MS-PBEl run on SrBi2O6 (P-31m), at 2.5 GPa finished: hole effective mass (harmonic mean over directions) = 4.085 m0
DFT (r2SCAN) run on La2OS2 (P4/nmm) finished: hole effective mass (harmonic mean over directions) = 1.192 m0
DFT (LDA) run on HfSiO4 (Cmmm), +2.4% biaxial strain in the (010) plane finished: hole effective mass (harmonic mean over directions) = 1.616 m0
DFT (r2SCAN) run on Al7Sb5As2 (R3m), ε_biax = +1% in the (0001) plane finished: hole effective mass (harmonic mean over directions) = 0.252 m0, energy relative to the unstrained structure = 2.223 meV atom⁻¹, avg. in-plane stress (+ = tension) = 1.274 GPa
mBJ run on ScHfNO2 (I2_12_12_1), ε_biax = +1% in the (001) plane finished: hole effective mass (harmonic mean over directions) = 1.099 m0
DFT (r2SCAN) run on CdZn7Se8 (P3m1) finished: hole effective mass (harmonic mean over directions) = 0.481 m0
r2SCAN+D3(BJ) run on C7H8N4Se (P2_1) (remark: doubtful: two programs disagree under rVV10) finished: hole effective mass (harmonic mean over directions) = 3.349 m0
TASK run on cinnabar (HgS) (P3221) finished: hole effective mass (harmonic mean over directions) = 1.268 m0
DFT (r2SCAN) run on Pb2GeF8 (C2/m) finished: hole effective mass (harmonic mean over directions) = 1.719 m0
hybrid DFT (HSE06) run on C2H8ZnN2O4Te2 (P2_1/c), at 8 GPa (remark: doubtful) finished: hole effective mass (harmonic mean over directions) = 0.776 m0
DFT-PBEsol run on Cu2HgSiS2Se2 (Fmm2) finished: hole effective mass (harmonic mean over directions) = 0.401 m0, modulus of rigidity (Hill average) = 26.64 GPa, E_VRH = 71.47 GPa, VRH Poisson's ratio = 0.341, polycrystalline longitudinal sound velocity = 4.342 km s⁻¹
N12 run on LiNbPtZn (F-43m) finished: hole effective mass (harmonic mean over directions) = 0.251 m0, modulus of rigidity (Hill average) = 78.79 GPa, E_VRH = 202.5 GPa, C11 = 210.1 GPa, C12 = 130.8 GPa
DFT-PBEsol run on Sr2BiSbO6 (R-3), at 12 GPa finished: hole effective mass (harmonic mean over directions) = 1.127 m0
DFT (r2SCAN) run on Al2TaNbO8 (Cm), -3% biaxial strain in (100), no Poisson relaxation finished: hole effective mass (harmonic mean over directions) = 2.749 m0, energy relative to the unstrained structure = 35.15 meV atom⁻¹, avg. in-plane stress (+ = tension) = -16.58 GPa
HISS run on C7H4Cl2O (P21), -3% biaxial strain in the (001) plane (remark: doubtful) finished: hole effective mass (harmonic mean over directions) = 2.360 m0
DFT (r2SCAN) run on Cu2SO3 (P2_1/c), ε_biax = +1.6% in the (010) plane (remark: doubtful) finished: hole effective mass (harmonic mean over directions) = 4.455 m0
HLE17 run on PbH3Cl (Cmc2_1), at 1 GPa (remark: doubtful) finished: hole effective mass (harmonic mean over directions) = 1.761 m0
r2SCAN+D3(BJ) run on C30H36Br2N2O4 (P-1) finished: hole effective mass (harmonic mean over directions) = 3.316 m0
DFT (r2SCAN) run on CaTiNb2O8 (I-4m2) finished: hole effective mass (harmonic mean over directions) = 1.512 m0, optical transition energy (median) = 6.714 eV
HSE06+D3(BJ) run on C6H2B2Cl2O4 (P-1) (remark: doubtful) finished: hole effective mass (harmonic mean over directions) = 2.182 m0
DFT-PBEsol run on InGaSSe (Pmn2_1) (remark: doubtful: it relaxed to a cell whose proportions differ from the given one's by over 8%) finished: hole effective mass (harmonic mean over directions) = 0.397 m0
DFT (r2SCAN) run on LiNbO2 (lithium niobite) (P6_3/mmc), under uniaxial strain of -1.2% in the [11-20] direction finished: hole effective mass (harmonic mean over directions) = 0.675 m0, energy relative to the unstrained structure = 1.933 meV atom⁻¹, axial stress under uniaxial loading (tensile positive) = -5.167 GPa
r2SCAN+D3(BJ) run on SrBi2S4 (Cmcm) (remark: doubtful) finished: hole effective mass (harmonic mean over directions) = 0.381 m0
DFT-PBEsol run on SnZn3S2Se2 (Cmm2) (remark: doubtful: the gap is so narrow that the bands may be inverted) finished: hole effective mass (harmonic mean over directions) = 0.628 m0